Q: What does DFT (r2SCAN) give for wurtzite AlN doped with Y (16.7% of all cation sites), with the dopants restricted to alternating c-planes (stress-free, Al40Y8N48 cell, single domain) (remark: not checked against measurements)?
A: The C11 is 313 GPa, the C12 is 131 GPa, the C13 is 115 GPa, the C33 is 301 GPa and the C44 is 89 GPa.

Task: estimate the r2SCAN+rVV10 result for the reaction 2 As (top layer) → As2(g) + a dimer vacancy (desorption of a group V dimer) at the two atoms of one dimer (bare As and bare As) on clean InAs(001)-β2(2×4) (the dimer is a top one, 2.96 nm² cell) (remark: not checked against measurements; for the first to leave a perfect terrace).
Answer: reaction energy with products at infinite separation 2.94 eV

Q: What does DFT (LDA) give for polar orthorhombic (Pca21) ZrO2 with Ba on 3.12% of the cation sites and compensating vacancies on 1.56% of the O sites ((111) film at 0% biaxial strain, one quasi-random Zr31BaO63 cell) (remark: not checked against measurements)?
A: The mean static relative permittivity at constant strain is 24.8, the static dielectric constant normal to the film at fixed strain is 25.0, the orientationally averaged ε_∞ is 5.47, the static dielectric tensor component ε_11 at fixed strain, with 1 along the long axis a is 21.6, the static dielectric tensor component ε_22 at constant strain is 26.2 and the static dielectric constant along the polar c axis at fixed strain is 26.7.

Task: estimate the DFT (r2SCAN) result for a perfect crystal of hcp Ru (pulled normal to (10-12) at 0 K with the lateral lattice held and no shear, in its smallest cell, which allows no slip) (remark: not checked against measurements).
Answer: highest normal stress reached in ideal tensile deformation 40.9 GPa

Q: What does transition-state theory on rev-vdW-DF2//r2SCAN+rVV10 give for the reaction Mo(NtBu)2(NMe2)2 → Mo(NtBu)2(NMe2)* + NMe2* (Mo(NtBu)2(NMe2)2 = bis(tert-butylimido)bis(dimethylamido)molybdenum) at a full inhibitor layer of butanethiol (bound by BuSH → C4H9* + S* + ½ H2; 2.7 per nm²), less one molecule per cell, on bare tungsten(110) (1.48 nm² cell, gas at 10 Pa) (remark: not checked against measurements; the product can fall back, so it assumes a further step that takes 1 s; with estimated vibrations)?
A: The log10 of the site-normalized net reaction rate in s⁻¹ at 150 °C, with competing channels neglected is -14.1, the log10 of the site-normalized net reaction rate in s⁻¹ at 250 °C, with competing channels neglected is -15.2 and the log10 of the site-normalized net reaction rate in s⁻¹ at 350 °C, with competing channels neglected is -15.9.

Task: estimate the r2SCAN+SOC + Boltzmann transport with a constant mean free path result for LaNiBN (P4/nmm) (r2SCAN structure) (remark: the same calculation in r2SCAN missed its lab check).
Answer: ordinary low-field Hall coefficient R_H for B ∥ a at 295 K (negative for electrons) -3.08 ×10⁻¹⁰ m³/C, 295 K low-field ordinary Hall coefficient (B along c, electrons negative, holes positive) -0.089 ×10⁻¹⁰ m³/C and ordinary R_H at 295 K (low-field limit, directional average, negative if electron-like) -2.08 ×10⁻¹⁰ m³/C

Q: What does HSE06 ΔSCF on r2SCAN+rVV10 geometries give for a C atom (in C3H8N; bonded to 3 H and N) of the adsorbed product of the step Hf(NEtMe)4 → Hf(NEtMe)3* + NEtMe* on bare β-Si3N4(0001) (coverage 0.67 per nm²) (remark: not checked against measurements; the surface is metastable, as it has a lower form; the product may have lower forms)?
A: The binding-energy offset of the C 1s photoemission line from that of C bonded to one N and 3 H in Hf(NMeEt)4 gas is -0.35 eV.

Task: estimate the optB88-vdW//rev-vdW-DF2 result for the splitting of surface-bound AlH into adsorbed aluminum and hydrogen atoms on Rh(111) (remark: this method puts whole depositions too far uphill).
Answer: reaction energy E_rxn, non-interacting separate adsorbates -0.10 eV

Q: What does RPBE ΔSCF on r2SCAN+rVV10 geometries give for an N atom (bonded to 3 H, and to Ti of the surface) of intact adsorbed NH3 on clean TiN(100) (coverage 0.86 per nm²) (remark: its lab check passed, but had no case like this)?
A: The N 1s BE (vs. E_F, one-point calibration to experiment) is 400.67 eV and the ΔBE(N 1s) vs. the substrate peak is 3.45 eV.

Q: What does harmonic transition-state theory on optB88-vdW//rev-vdW-DF2 give for the elementary step SiCl2N(CH3)2* → N(CH3)2* + SiCl2* on CoSi(100) with mixed Co/Si termination (remark: the same calculation in rev-vdW-DF2 missed its lab check on barriers)?
A: The log10 of the forward rate constant in s⁻¹ at 200 °C is 5.0, the log10 of the forward rate constant in s⁻¹ at 300 °C is 6.6, the log10 of the forward rate constant in s⁻¹ at 400 °C is 7.6 and the base-10 logarithm of the per-site reverse rate constant in s⁻¹ at 300 °C and unit coverages is 10.7.

Q: What does DFT (r2SCAN) give for Y/Ta co-substituted Pca2₁ ZrO2 (Y on 3.12% of cation sites, Ta on 3.12% of cation sites) (stress-free, one quasi-random Zr30YTaO64 cell, uniform polarization reversal through the tetragonal structure) (remark: the same calculation in r2SCAN+rVV10 missed its lab check; real films switch at far lower fields)?
A: The theoretical intrinsic coercivity from the steepest slope of the polarization-reversal path, forward is 9.9 MV/cm and the ideal coercive field from the steepest point of the switching energy profile, backward is 9.8 MV/cm.

Q: What does CCSD(T)//PBE0-D3(BJ) give for the gas-phase reaction Te(OiPr)2 → Te(OiPr) + OiPr (remark: not checked against measurements)?
A: The ΔH_diss(298 K) of the bond is 251.5 kJ mol⁻¹.